Computed values

formula & symmetry & functional & remark & enthalpy of mixing ΔH$_{mix}$ from the Amm2 end members WMoO$_6$ and WCrO$_6$ [meV/atom] \\
\hline
W$_2$CrMoO$_{12}$ & Pmm2 & WC & doubtful: the cell and its end members may not have kept one structure & 20.51 \\